Task: estimate the transition-state theory on HSE06-D3(BJ)//r²SCAN+rVV10 result for the reaction Ru(tmm)(CO)3 → Ru(tmm)(CO)2* + CO (Ru(tmm)(CO)3 = tricarbonyl(trimethylenemethane)ruthenium) at a full inhibitor layer of 1,3-diisopropylimidazol-2-ylidene (bound by IiPr + H* → C9H17N2*; 0.7 per nm²) on amorphous SiO2 with 4.1 OH per 100 Å² of surface (A = 1.45 nm², P = 10 Pa) (remark: not checked against measurements; an unconfirmed saddle; one patch of a glass that a learned potential made; the slab has a lower form; with estimated vibrations).
Answer: log10(net TOF / s⁻¹) at 150 °C, without competing reactions -15.5, log10(net TOF / s⁻¹) at 250 °C, without competing reactions -12.9 and log10(net TOF / s⁻¹) at 350 °C, without competing reactions -11.0